First-principles data

| Formula | Symmetry | System | Theory | Remark | Phonon frequency (below which 50% of the heat is carried) [THz] | Phonon mean free path (below which 50% of the heat is carried) [nm] |
|---|---|---|---|---|---|---|
| 4H-SiC | P63mc | W on C's site, 4H polytype, hexagonal (h) C site, neutral, W relaxed off the site, like an interstitial beside a vacancy, 1e20 defects/cm³, 300 K, relaxation-time approximation | HSE06 (partly with r²SCAN force constants) + T-matrix and Boltzmann transport | the same calculation in r2SCAN missed its lab check; from a small supercell, whose images affect the defect strongly | 2.1 | 980 |